Computed values

## an adlayer of CH3 on Si-terminated IrSi(011) (axes b < a < c), 1.57 nm² cell
optB88-vdW//rev-vdW-DF2 results
remark: not checked against measurements
mean adsorption energy per adsorbate (negative if bound) (0.6 per nm²): -2.66 eV
mean adsorption energy per adsorbate (negative if bound) (2.5 per nm²): -2.68 eV
mean adsorption energy per adsorbate (negative if bound) (5.1 per nm²): -2.66 eV
mean adsorption energy per adsorbate (negative if bound) (6.4 per nm²): -2.49 eV
mean adsorption energy per adsorbate (negative if bound) (7.6 per nm²): -2.35 eV
mean adsorption energy per adsorbate (negative if bound) (8.9 per nm²): -2.22 eV

## an adlayer of atomic Zn on Ru(0001), 1.02 nm² cell
r2SCAN+rVV10//rev-vdW-DF2 results
remark: not checked against measurements; lies above a mixture of thinner and denser layers in rev-vdW-DF2
mean adsorption energy per adsorbate (negative if bound) (3.9 per nm²): -2.23 eV
mean adsorption energy per adsorbate (negative if bound) (5.9 per nm²): -2.24 eV
mean adsorption energy per adsorbate (negative if bound) (7.9 per nm²): -2.32 eV
mean adsorption energy per adsorbate (negative if bound) (9.8 per nm²): -2.32 eV
mean adsorption energy per adsorbate (negative if bound) (11.8 per nm²): -2.40 eV
mean adsorption energy per adsorbate (negative if bound) (13.8 per nm²): -2.44 eV

## (100) facet of TiN, N/Ti-terminated, with adsorbed CH3, surface cell area 1.07 nm²
r2SCAN+rVV10//rev-vdW-DF2 results
remark: not checked against measurements; the surface itself rearranges; a forced packing, past saturation
mean adsorption energy per adsorbate (negative if bound) (11.2 per nm²): -1.15 eV
mean adsorption energy per adsorbate (negative if bound) (12.1 per nm²): -0.54 eV

## CH3 adsorbed on Rh(111), surface cell area 1.01 nm²
r2SCAN+rVV10//rev-vdW-DF2 results
remark: the slab's lower magnetic state isn't used
mean adsorption energy per adsorbate (negative if bound) (1.0 per nm²): -2.13 eV
mean adsorption energy per adsorbate (negative if bound) (3.0 per nm²): -2.09 eV
mean adsorption energy per adsorbate (negative if bound) (6.0 per nm²): -2.02 eV
mean adsorption energy per adsorbate (negative if bound) (7.0 per nm²): -2.01 eV
mean adsorption energy per adsorbate (negative if bound) (7.9 per nm²): -1.99 eV
mean adsorption energy per adsorbate (negative if bound) (8.9 per nm²): -1.89 eV

## an adlayer of PF3 on Si-terminated MnP-type RhSi(011) (axes b < a < c), 1.58 nm² cell
rev-vdW-DF2 results
remark: not checked against measurements
mean adsorption energy per adsorbate (negative if bound) (0.6 per nm²): -1.17 eV
mean adsorption energy per adsorbate (negative if bound) (1.3 per nm²): -1.18 eV
mean adsorption energy per adsorbate (negative if bound) (1.9 per nm²): -1.19 eV
mean adsorption energy per adsorbate (negative if bound) (2.5 per nm²): -1.19 eV
mean adsorption energy per adsorbate (negative if bound) (3.2 per nm²): -1.13 eV
mean adsorption energy per adsorbate (negative if bound) (3.8 per nm²): -1.08 eV

## AlF adsorbed on Ir(111), surface cell area 1.03 nm²
optB88-vdW//rev-vdW-DF2 results
remark: not checked against measurements; lies above a mixture of thinner and denser layers in rev-vdW-DF2
mean adsorption energy per adsorbate (negative if bound) (5.8 per nm²): -3.52 eV
mean adsorption energy per adsorbate (negative if bound) (9.7 per nm²): -3.42 eV

## adlayer of tmeda on Co/Si-terminated CoSi2(110), 1.62 nm² cell, tmeda: tetramethylethylenediamine
optB88-vdW//rev-vdW-DF2 results
remark: not checked against measurements
mean adsorption energy per adsorbate (negative if bound) (0.6 per nm²): -1.60 eV
mean adsorption energy per adsorbate (negative if bound) (1.2 per nm²): -1.49 eV
mean adsorption energy per adsorbate (negative if bound) (1.9 per nm²): -1.33 eV
mean adsorption energy per adsorbate (negative if bound) (2.5 per nm²): -1.23 eV

## CH3 adsorbed on W(110), surface cell area 1.14 nm²
RPBE//rev-vdW-DF2 results
remark: lies above a mixture of thinner and denser layers in rev-vdW-DF2
mean adsorption energy per adsorbate (negative if bound) (11.4 per nm²): -1.11 eV

## (110) facet of IrAl, Al/Ir-terminated, with adsorbed NH3, surface cell area 1.02 nm²
RPBE//rev-vdW-DF2 results
remark: not checked against measurements; lies above a mixture of thinner and denser layers in rev-vdW-DF2
mean adsorption energy per adsorbate (negative if bound) (6.8 per nm²): 0.14 eV

## an adlayer of dmbd on Ru/Si-terminated CsCl-type RuSi(110), 0.97 nm² cell, dmbd: 2,3-dimethylbutadiene
RPBE//rev-vdW-DF2 results
remark: not checked against measurements; a forced packing, past saturation
mean adsorption energy per adsorbate (negative if bound) (4.1 per nm²): 1.66 eV

## an adlayer of NO on Si-terminated tetragonal MoSi2(112), 1.24 nm² cell
r2SCAN+rVV10//rev-vdW-DF2 results
remark: not checked against measurements; the surface itself rearranges
mean adsorption energy per adsorbate (negative if bound) (3.2 per nm²): -2.69 eV
mean adsorption energy per adsorbate (negative if bound) (4.8 per nm²): -2.71 eV
mean adsorption energy per adsorbate (negative if bound) (9.7 per nm²): -2.60 eV

## overlayer of NO on Si-terminated C49-TiSi2(021) (a < c < b setting), surface cell area 1.36 nm²
rev-vdW-DF2 results
remark: not checked against measurements; at best metastable in rev-vdW-DF2
mean adsorption energy per adsorbate (negative if bound) (3.7 per nm²): -2.65 eV